Computed values

Sc3Cu4 (space group I4/mmm), +0.8% biaxial strain in the (001) plane | r2SCAN | lattice constant a: 3.319 Å | lattice constant c: 20.82 Å | density: 5.634 g/cm³ | mean distance to the nearest neighbour: 2.679 Å | shortest distance from Sc to its first shell of neighbours: 2.686 Å | longest distance from Sc to its first shell of neighbours: 2.750 Å
rhombohedral LaZnGeI (space group R-3m, no. 166), ε_biax = +1.2% in the (0001) plane | HSE06+D3 | lattice constant a: 4.396 Å | lattice constant c: 43.05 Å | density: 5.585 g/cm³ | mean distance to the nearest neighbour: 2.889 Å | shortest distance from Zn to its first shell of neighbours: 2.627 Å | longest distance from Zn to its first shell of neighbours: 2.635 Å
Ti3Ta2NbGe4 (space group Amm2) | r2SCAN | lattice constant a: 3.497 Å | lattice constant b: 9.586 Å | lattice constant c: 9.652 Å | density: 9.125 g/cm³ | mean distance to the nearest neighbour: 2.575 Å | shortest distance from Nb to its first shell of neighbours: 2.623 Å
tetragonal AuCu2Al (space group P4/mmm, no. 123) | r2SCAN | lattice constant a: 3.777 Å | lattice constant c: 3.833 Å | density: 10.66 g/cm³ | mean distance to the nearest neighbour: 2.671 Å | shortest distance from Au to another atom: 2.671 Å
monoclinic RuCuAl4 (space group C2/m, no. 12) | r2SCAN | lattice constant a: 8.885 Å | lattice constant b: 3.170 Å | lattice constant c: 6.285 Å | density: 5.461 g/cm³ | mean distance to the nearest neighbour: 2.581 Å | β of the conventional cell: 110.6 °
orthorhombic K2HfHF5 (space group Amm2, no. 38), under 8 GPa | HSE06 | lattice constant a: 3.267 Å | lattice constant b: 10.68 Å | lattice constant c: 6.253 Å | density: 5.371 g/cm³ | mean distance to the nearest neighbour: 2.169 Å | shortest distance from F to its first shell of neighbours: 2.051 Å
tetragonal MoNi5Al4 (space group P4/mmm, no. 123) | r2SCAN | lattice constant a: 2.785 Å | lattice constant c: 15.38 Å | density: 6.923 g/cm³ | mean distance to the nearest neighbour: 2.478 Å | shortest distance from Ni to its first shell of neighbours: 2.450 Å | longest distance from Ni to its first shell of neighbours: 2.979 Å
Ti2NbCu6Al3 (space group P4/mmm), -1% biaxial strain in the (001) plane | PBEsol | lattice constant a: 2.813 Å | lattice constant c: 20.24 Å | density: 6.751 g/cm³ | mean distance to the nearest neighbour: 2.565 Å | shortest distance from Ti to its first shell of neighbours: 2.670 Å | longest distance from Ti to its first shell of neighbours: 2.813 Å
orthorhombic Ti3MoSi4 (space group Pmmm, no. 47), ε_biax = -3% in the (001) plane | r2SCAN | lattice constant a: 3.416 Å | lattice constant b: 4.220 Å | lattice constant c: 7.762 Å | density: 5.221 g/cm³ | mean distance to the nearest neighbour: 2.583 Å | shortest distance from Ti to its first shell of neighbours: 2.580 Å
Ba3MgTa2O9 (space group P-3m1) | HSE06 | lattice constant a: 5.773 Å | lattice constant c: 7.094 Å | density: 7.642 g/cm³ | mean distance to the nearest neighbour: 2.160 Å; vs expt.: a = 5.773, c = 7.094 Å (hexagonal perovskite, B-site ordered, ceramic, powder XRD), density = 7.637 g/cm³ (perovskite, theoretical density from lattice constants)
trigonal ordered PbGe0.25Si1.75 (space group P3m1, no. 156), under 2 GPa | r2SCAN (remark: doubtful: the cell's symmetry or starting geometry may have kept it from a lower structure) | lattice constant a: 3.756 Å | lattice constant c: 24.74 Å | density: 6.033 g/cm³ | mean distance to the nearest neighbour: 2.497 Å | shortest distance from Pb to its first shell of neighbours: 2.675 Å | longest distance from Pb to its first shell of neighbours: 3.197 Å
trigonal Ga4Al2PSb5 (space group P3m1, no. 156) | r2SCAN | lattice constant a: 4.250 Å | lattice constant c: 21.07 Å | density: 4.901 g/cm³ | mean distance to the nearest neighbour: 2.580 Å | shortest distance from Sb to its first shell of neighbours: 2.623 Å | longest distance from Sb to its first shell of neighbours: 2.685 Å
orthorhombic MgLu3Rh3Cu2 (space group Amm2, no. 38), ε_biax = -0.8% in the (001) plane | r2SCAN | lattice constant a: 3.892 Å | lattice constant b: 11.73 Å | lattice constant c: 7.006 Å | density: 10.22 g/cm³ | mean distance to the nearest neighbour: 2.651 Å | shortest distance from Rh to its first shell of neighbours: 2.552 Å
trigonal AuAgCo6In4 (space group P3m1, no. 156) | r2SCAN | lattice constant a: 4.409 Å | lattice constant c: 11.05 Å | density: 9.978 g/cm³ | mean distance to the nearest neighbour: 2.618 Å
tetragonal Y4Fe2TiO10 (space group I4/mmm, no. 139) | PBE+U | lattice constant a: 3.889 Å | lattice constant c: 27.33 Å
defect chalcopyrite CdAl2Se4 (space group I-4, no. 82), ε_biax = +1.6% in the (001) plane | r2SCAN | lattice constant a: 5.914 Å | lattice constant c: 10.55 Å | density: 4.340 g/cm³ | mean distance to the nearest neighbour: 2.439 Å | shortest distance from Al to its first shell of neighbours: 2.398 Å | longest distance from Al to its first shell of neighbours: 2.404 Å; vs expt.: unstrained CdAl2Se4 (tetragonal, chalcopyrite type, I-4): a = 5.735 Å, density = 4.54 g/cm³ (calculated from X-ray cell)